| compound | functional | remark | result |
|---|---|---|---|
| fcc Al Σ17 [001](410) symmetric tilt GB | r2SCAN | - | radius of the largest empty sphere, measured to the nearest atom center 2.30 Å |
| the (-201) twin boundary in β-Ga2O3 | r2SCAN | - | radius of the largest empty sphere, measured to the nearest atom center 1.99 Å |
| Σ77 (8-23)[11-2] symmetric tilt grain boundary in diamond-cubic Si | r2SCAN | - | radius of the largest empty sphere, measured to the nearest atom center 2.77 Å |
| (501)[010] symmetric tilt grain boundary in θ-CuAl2 | r2SCAN | - | radius of the largest empty sphere, measured to the nearest atom center 2.14 Å |
| (32-52) TB in h.c.p. Zr | r2SCAN | r2SCAN puts another bulk phase lower; a lower structure may exist; may depend on the cell's size | radius of the largest empty sphere, measured to the nearest atom center 2.29 Å |
| the asymmetric 45.0° grain boundary (4 -4 1)/(-1 -14 10) (Σ99) in CsCl-type NiAl | r2SCAN | - | largest void radius, taken to atomic centers with no atomic radius subtracted 2.14 Å |
| Σ17(410)[001] STGB in bcc W | r2SCAN | - | radius of the largest empty sphere, measured to the nearest atom center 2.31 Å |
| (0 0 1)/(-2 2 1) asymmetric tilt boundary of fcc copper with a 70.5° rotation around the common [110] axis | r2SCAN | a lower structure may exist | largest void radius, taken to atomic centers with no atomic radius subtracted 1.90 Å |